We ran r2SCAN+D4 on GaGeTe (R-3m) and found that its exfoliation energy is 14.0 meV Å⁻² and its exfoliation energy without dispersion correction is 3.26 meV Å⁻².
When tetragonal Ag2CdSiO4 (I-4) (temperature: 300) is calculated with PET-MAD, anharmonic (SCPH), on a structure that the potential relaxed and DFT didn't, the lowest static phonon frequency in the supercell at room temperature (SCPH, machine-learned potential) is -67 cm-1, the lowest static phonon frequency among unit-cell-doubling modes at room temperature from SCPH using a machine-learning interatomic potential is -67 cm-1, the static-limit frequency of the softest q = 0 optical phonon (if polar) at room temperature from SCPH with a machine-learned force field is 45 cm-1, the degree of anharmonicity at room temperature with zero-point vibrations included (SCPH, ML potential) is 0.33 and the degree of anharmonicity σ at room temperature from SCPH with a machine-learning interatomic potential, neglecting zero-point vibrations is 0.37.
When 2H-NbSe2 (P63/mmc) is calculated with r2SCAN+rVV10, the ΔE_f is -1.01 eV atom⁻¹.
We ran r2SCAN+rVV10 on Cd2P2O7 (P-1) and found that its mass per unit volume is 5.05 g/cm3, its E_compound − E_competing phases is -38 meV per atom and its atomisation energy per atom is 4.85 eV atom⁻¹. Experiment gives it a density of 4.965 g/cm³.
We ran RPBE on a (1 0 0)-oriented monoclinic MnNiSi2 surface (P21) and found that its RPBE-calculated hydrogen adsorption energy ΔE_H* is -0.04 eV, its RPBE-calculated oxygen adsorption energy ΔE_O* is -0.04 eV and its RPBE adsorption energy of H relative to that of O is 0.00 eV.
We ran DFT (r2SCAN) on ScNi2Sb2 (P4/nmm) and found that its mass per unit volume is 7.20 g/cm3, its E_compound − E_competing phases is 283 meV per atom, its atomisation energy per atom is 4.07 eV atom⁻¹ and its total density of states (TDOS) at E_F is 0.48 per eV per atom.
We ran DFT (r2SCAN) on a (2 1 0)-oriented tetragonal Nb3B2 surface (P4/mbm) and found that its specific surface energy is 3.33 J/m^2.
We ran hybrid DFT (HSE06) on chalcopyrite zinc silicon diphosphide (I-42d) and found that its theoretical direct band gap is 1.99 eV. Measurements on it find a smallest direct gap of 2.96 eV (chalcopyrite, 298 K, at Gamma).
When a (1 1 1)-oriented orthorhombic MoAl2 surface (Fddd) (slab: large) is calculated with RPBE, the RPBE-calculated carbon adsorption energy ΔE_C* is 1.23 eV, the RPBE-calculated oxygen adsorption energy ΔE_O* is -1.33 eV and the RPBE adsorption energy of C relative to that of O is 2.56 eV.
When cubic PdSi26C27 (F-43m) is calculated with DFT (r2SCAN), the incompressibility is 224 GPa.
We ran DFT (r2SCAN) on antiperovskite Fe3CuN and found that its average volume per atom is 10.8 Å³ per atom.
When tetragonal La4Mg (I4/mmm) is calculated with DFT (r2SCAN), the theoretical band gap is 0.00 eV.
When orthorhombic TiSn7O16 (Pmmm) is calculated with r2SCAN+rVV10, the net spin moment is 0.00 μB per atom.
We ran the study of adsorption in HSE06 (starting from r2SCAN's structures) on a (1 0 -1)-oriented monoclinic TiTa5C6 surface (C2/m) and found that its E_ads(O) from HSE06 is 0.039 eV.
We ran HSE06+D3 on trigonal Sr2Bi2Se5 (P-3m1) and found that its ΔE_f is -1.26 eV atom⁻¹.
When orthorhombic Y5Si2Sb2 (Cmce) is calculated with DFT (r2SCAN), the net spin moment is 0.00 μB per atom.
When rhombohedral BaSbO3 (R-3) is calculated with DFT (r2SCAN), the net spin moment is 0.00 μB per atom.
We ran DFT (r2SCAN) on a (1 0 1)-oriented tetragonal TbMo2Al4 surface (I4/mmm) and found that its specific surface energy is 1.88 J/m^2.
When Au2WO4 (P-1) is calculated with DFT (r2SCAN), the average volume per atom is 14.9 Å³ per atom.
We ran r2SCAN+rVV10 on a (1 0 -1)-oriented α-bismuth sesquioxide surface and found that its specific surface energy is 0.59 J/m^2.
We ran DFT (r2SCAN) on monoclinic Ca13Al14 (C2/m) and found that its mass per unit volume is 2.14 g/cm3, its E_compound − E_competing phases is 2 meV per atom, its atomisation energy per atom is 3.16 eV atom⁻¹ and its total density of states (TDOS) at E_F is 0.50 per eV per atom.
We ran DFT (r2SCAN) on tetragonal LiTiO2 (I41/amd) and found that its largest site-resolved magnetic moment is 0.29 Bohr magnetons, its μ_0M_s is 0.00 T, its absolute spin polarisation at the Fermi level is 0.00 % and its energetic preference for ferromagnetism over the lowest-lying alternative ordering is -5 meV per magnetic atom.
When Mg3Se2S (Cc) is calculated with DD-r2SCANH with spin-orbit coupling, the theoretical band gap is 4.72 eV.
We ran r2SCAN, of the electrons alone, at long wavelengths on X2-scandium monosilicate and found that its RI is 1.903 and its birefringence magnitude is 0.030. Experiment gives it a refractive index of 1.84 (monoclinic C2/c, single crystal, middle principal value).
When tetragonal CuZnGaS3 (I-42d) is calculated with r2SCAN+rVV10, the net spin moment is 0.00 μB per atom.
We ran DFT (r2SCAN) on orthorhombic Mn2GaB2 (Cmmm) and found that its elongation ratio of the Wulff shape is 1.35, its particle flatness (Wulff model) is 1.045, its percentage of total facet area from the dominant form in the equilibrium morphology is 40 %, its area-averaged γ of the equilibrium crystal shape (ECS) is 1.57 J/m^2 and its formation energy ΔE_f for a 5 nm crystallite is -0.155 eV atom⁻¹.
We ran r2SCAN+U, scaled to measurement on orthorhombic MgZnSnO4 (Imma) and found that its Mn²⁺ luminescence energy from r2SCAN+U is 2.56 eV.
We ran r2SCAN+U on BaV3O8 (P21/m) and found that its average volume per atom is 13.5 Å³ per atom.
We ran DFT (r2SCAN) on orthorhombic Y2TiN3 (Immm) and found that its average volume per atom is 12.8 Å³ per atom.
We ran DFT (PBEsol) on a (1 0 0)-oriented orthorhombic YMoC2 surface (Pnma) and found that its specific surface energy is 2.22 J/m^2.
We ran hybrid DFT (HSE06) on orthorhombic Tl2CdTe2 (Ibam) and found that its theoretical band gap is 1.38 eV.
When ScNiGe (Pnma) is calculated with DFT (r2SCAN), the spin polarization of the current (negative for minority spin) is 0.00 %, the ω_p,min over all directions is 2.82 eV, the maximum directional plasma frequency ω_p,max is 4.45 eV, the ρ_0λ is 16.9 10⁻¹⁶ Ω m², the product of bulk resistivity and mean free path along the most favourable axis is 10.6 10⁻¹⁶ Ω m² and the resistivity–mean free path product along the least favorable axis is 30.7 10⁻¹⁶ Ω m².